DFT results

rutile SnO2 (P42/mnm), Ga on Sn's site, charge +1 / r²SCAN / distance between Ga and its nearest O neighbour 1.87 Å / bond-stretching force constant k between Ga and its nearest O neighbor 10.9 eV/Å² / 2nd shortest Ga-O interatomic distance around Ga 1.88 Å / bond-stretching force constant between gallium and its 2nd closest oxygen atom 10.3 eV/Å² / d(Ga–O) for the 3rd nearest O atom 1.99 Å / Ga–O stretching force constant for the 3rd nearest O atom 6.1 eV/Å²